Computed values

## the gas-phase dissociative electron attachment e⁻ + LaCl2(NHMe) → LaCl2⁻ + NHMe
B2GP-PLYP-D3(BJ)//ωB97X-D3(BJ) results
remark: not checked against measurements
minimum energy thermochemically required for the reaction at 0 K: 2.62 eV

## gas-phase dissociative ionization e⁻ + MoOCl(OMe) → MoO(OMe)⁺ + Cl + 2 e⁻
PBE0-D3(BJ)//ωB97X-D3(BJ) results
remark: not checked against measurements
minimum energy thermochemically required for the reaction at 0 K: 12.00 eV

## the gas-phase dissociative electron attachment e⁻ + LaCl2Br → LaCl2⁻ + Br
B2GP-PLYP-D3(BJ)//ωB97X-D3(BJ) results
remark: not checked against measurements
minimum energy thermochemically required for the reaction at 0 K: 3.39 eV

## gas-phase dissociative ionization e⁻ + TaEtCl → TaEt⁺ (rearranged) + Cl + 2 e⁻
r2SCAN-D4//ωB97X-D3(BJ) results
remark: not checked against measurements; a ground state's spin is unsure
minimum energy thermochemically required for the reaction at 0 K: 11.74 eV

## the gas-phase dissociative electron attachment e⁻ + Ru(Me-amd)2(CO) → Ru(Me-amd)(CO) + Me-amd⁻, Me-amd: N,N'-dimethylacetamidinato
PBE0-D3(BJ)//ωB97X-D3(BJ) results
remark: not checked against measurements
minimum energy thermochemically required for the reaction at 0 K: 1.95 eV

## Br-atom loss on electron ionization of gaseous RhBr2 (products: RhBr⁺ + Br + 2 e⁻)
r2SCAN-D4//ωB97X-D3(BJ) results
remark: not checked against measurements; includes a large, rough spin-orbit shift
minimum energy thermochemically required for the reaction at 0 K: 11.49 eV

## gas-phase dissociative ionization e⁻ + SiBr(NMe2)3 → Si(NMe2)3⁺ + Br + 2 e⁻
B2GP-PLYP-D3(BJ)//ωB97X-D3(BJ) results
remark: not checked against measurements
minimum energy thermochemically required for the reaction at 0 K: 9.16 eV

## the gas-phase dissociative electron attachment e⁻ + RhMe2 → RhMe⁻ + CH3
B2GP-PLYP-D3(BJ)//ωB97X-D3(BJ) results
remark: not checked against measurements; spin-contaminated
minimum energy thermochemically required for the reaction at 0 K: 1.71 eV

## dissociative (e,2e) ionization of gas-phase InF3(CO) to CO⁺ and neutral InF3
CCSD(T)//ωB97X-D3(BJ) results
remark: not checked against measurements
minimum energy thermochemically required for the reaction at 0 K: 14.48 eV

## gas-phase ion-pair formation e⁻ + SnEtCl → SnEt⁺ + Cl⁻ + e⁻
r2SCAN-D4//ωB97X-D3(BJ) results
remark: not checked against measurements
minimum energy thermochemically required for the reaction at 0 K: 7.24 eV

## the gas-phase dissociative ionization e⁻ + TiCl4(NMe3) → TiCl3(NMe3)⁺ + Cl + 2 e⁻
PBE0-D3(BJ)//ωB97X-D3(BJ) results
remark: not checked against measurements
minimum energy thermochemically required for the reaction at 0 K: 9.97 eV

## OH⁺ + OH + 2e⁻ channel in electron ionization of gaseous H2O2, parent molecule: hydrogen peroxide
B2GP-PLYP-D3(BJ)//ωB97X-D3(BJ) results
remark: this method's mean absolute error is over its lab check's limit
minimum energy thermochemically required for the reaction at 0 K: 14.84 eV

## gas-phase dissociative electron attachment e⁻ + InMe2(OCH2CF3) → InMe(OCH2CF3)⁻ + CH3
ωB97M-V//ωB97X-D3(BJ) results
remark: not checked against measurements
minimum energy thermochemically required for the reaction at 0 K: 0.64 eV

## F⁻ formation from gaseous AlH2F by electron-induced ion-pair dissociation, leaving AlH2⁺
ωB97M-V//ωB97X-D3(BJ) results
remark: not checked against measurements
minimum energy thermochemically required for the reaction at 0 K: 10.46 eV

## the gas-phase ion-pair formation e⁻ + TiMeF → TiMe⁺ + F⁻ + e⁻
ωB97M-V//ωB97X-D3(BJ) results
remark: not checked against measurements
minimum energy thermochemically required for the reaction at 0 K: 9.32 eV

## electron-attachment-induced fragmentation of vapor-phase InH(OH) into In(OH)⁻ and neutral H
PBE0-D3(BJ)//ωB97X-D3(BJ) results
remark: not checked against measurements
minimum energy thermochemically required for the reaction at 0 K: 0.73 eV

## gas-phase dissociative electron attachment e⁻ + AlH3(SMe2) → AlH2(SMe2)⁻ + H
r2SCAN-D4//ωB97X-D3(BJ) results
remark: not checked against measurements
minimum energy thermochemically required for the reaction at 0 K: 2.98 eV

## gas-phase dissociative electron attachment e⁻ + V(O)Me2 → VMe2 + O⁻
CCSD(T)//ωB97X-D3(BJ) results
remark: not checked against measurements; some of this molecule's thresholds have a large triples correction
minimum energy thermochemically required for the reaction at 0 K: 5.48 eV

## dissociative ionization of gaseous SnClI2 by electron impact to give rearranged SnI2⁺, neutral Cl and 2 outgoing electrons
CCSD(T)//ωB97X-D3(BJ) results
remark: not checked against measurements
minimum energy thermochemically required for the reaction at 0 K: 10.81 eV

## gas-phase dissociative ionization e⁻ + AlH(OtBu) → AlH + OtBu⁺ (rearranged) + 2 e⁻
PBE0-D3(BJ)//ωB97X-D3(BJ) results
remark: not checked against measurements
minimum energy thermochemically required for the reaction at 0 K: 9.39 eV

## dissociative (e,2e) ionization of gas-phase SnCl2(NH2) to NH2⁺ and neutral SnCl2
ωB97M-V//ωB97X-D3(BJ) results
remark: not checked against measurements
minimum energy thermochemically required for the reaction at 0 K: 12.37 eV

## gas-phase dissociative electron attachment e⁻ + GaH3(NMe3) → GaH2(NMe3) + H⁻
B2GP-PLYP-D3(BJ)//ωB97X-D3(BJ) results
remark: not checked against measurements
minimum energy thermochemically required for the reaction at 0 K: 3.00 eV

## gas-phase ion-pair formation e⁻ + PhCF3 → C7H5F2⁺ (SMILES F[C](F)c1ccccc1) + F⁻ + e⁻, parent molecule: trifluoromethylbenzene
r2SCAN-D4//ωB97X-D3(BJ) results
remark: not checked against measurements
minimum energy thermochemically required for the reaction at 0 K: 8.53 eV

## dissociative (e,2e) ionization of gas-phase RhCl(CO)2 to CO⁺ and neutral RhCl(CO)
B2GP-PLYP-D3(BJ)//ωB97X-D3(BJ) results
remark: not checked against measurements; a ground state's spin is unsure
minimum energy thermochemically required for the reaction at 0 K: 16.13 eV